DFT results

isolated In atom on suspended defect-free single-layer 2H-MoS2, strained 2% biaxially in tension | rev-vdW-DF2 on r²SCAN+rVV10 geometries (remark: not checked against measurements) | permeation barrier across the sheet, referenced to the landing site 5.67 eV
Pb/1T-HfSe2 monolayer with one upper-face Se monovacancy (one Pb atom, no substrate) | r²SCAN+rVV10 (remark: not checked against measurements; may not be converged; assumes that the spin changes freely) | Ea for penetration of the sheet from above, from the landing site 3.98 eV | penetration barrier from below, relative to the landing site 2.63 eV
Sn adatom on free-standing O-doped 1H-MoSe2 monolayer (one upper-face Se replaced by O) | r²SCAN+rVV10 (remark: not checked against measurements; assumes that the spin changes freely) | Ea for penetration of the sheet from above, from the landing site 4.37 eV | penetration barrier from below, relative to the landing site 3.99 eV
one B atom on free-standing monolayer h-BN with a six-atom pore (one ring) whose 6 edge atoms are each terminated by one H | RPBE-D3(0) on r²SCAN+rVV10 geometries (remark: r2SCAN+rVV10 missed the one such barrier measured; bonds of the sheet break open; a trap on the path costs more to leave; changing places with one of the sheet's atoms may be far easier; partly strain, at r2SCAN+rVV10's lattice constant) | activation energy for crossing the sheet from the site where it lands 0.99 eV
one S atom interacting with a free-standing 1H-WSe2 monolayer containing one V_Se on its top face | r²SCAN+rVV10 (remark: r2SCAN+rVV10 missed the one such barrier measured; bonds of the sheet break open; the atom probably desorbs more easily than it passes) | permeation barrier from above, referenced to the landing site 7.20 eV | barrier to pass through the sheet from where it lands, from below 2.39 eV
single Cs atom on freestanding monolayer 1H-WSe2 with one W and three adjacent Se atoms removed from the upper face | r²SCAN+rVV10 (remark: not checked against measurements; the saddle is unconfirmed) | Ea for penetration of the sheet from above, from the landing site 4.24 eV | penetration barrier from below, relative to the landing site 4.23 eV
one Si atom on suspended monolayer hexagonal BN with a single B vacancy, its 3 rim atoms substituted with O | rev-vdW-DF2 on r²SCAN+rVV10 geometries (remark: r2SCAN+rVV10 missed the one such barrier measured; bonds of the sheet break open; the atom probably desorbs more easily than it passes; partly strain, at r2SCAN+rVV10's lattice constant) | activation energy for crossing the sheet from the site where it lands 2.04 eV
one H atom on free-standing monolayer h-BN with a six-atom hole (one ring) whose 6 rim atoms each carry one H | RPBE-D3(0) on r²SCAN+rVV10 geometries (remark: r2SCAN+rVV10 missed the one such barrier measured; a lower path may be missing; changing places with one of the sheet's atoms may be far easier; changing places with one of the sheet's atoms is probably far easier; partly strain, at r2SCAN+rVV10's lattice constant) | activation energy for crossing the sheet from the site where it lands 0.67 eV | saddle-point energy for passage through the sheet relative to the isolated atom 0.13 eV | saddle-point energy for passage through the sheet, referenced to ½ H2 2.41 eV | saddle-point energy for passage through the sheet, relative to the pristine-sheet adatom 0.18 eV
one Si atom on free-standing graphene with a single C vacancy whose 3 rim atoms are replaced by N | HSE06-D3(BJ) on r²SCAN+rVV10 geometries (remark: r2SCAN+rVV10 missed the one such barrier measured; only between two bound sites, not for getting free; leaving the opening costs more; partly strain, at r2SCAN+rVV10's lattice constant) | activation energy for crossing the sheet from the site where it lands 3.14 eV
V single atom on defective free-standing 1H-MoTe2 monolayer with one missing Mo atom | rev-vdW-DF2 on r²SCAN+rVV10 geometries (remark: not checked against measurements; a trap on the path costs more to leave; leaving the opening costs more) | permeation barrier across the sheet, referenced to the landing site 0.00 eV
one Sr atom on free-standing monolayer 1H-NbS2 with two S vacancies, one in each face and as close as they can be | RPBE on rev-vdW-DF2 geometries (remark: not checked against measurements; a trap on the path costs more to leave) | permeation barrier across the sheet, referenced to the landing site 3.53 eV
one fluorine atom on suspended defect-free monolayer 1H-MoS2 | HSE06-D3(BJ) on r²SCAN+rVV10 geometries (remark: r2SCAN+rVV10 missed the one such barrier measured; bonds of the sheet break open; the atom probably desorbs more easily than it passes; partly strain, at r2SCAN+rVV10's lattice constant) | activation energy for crossing the sheet from the site where it lands 3.33 eV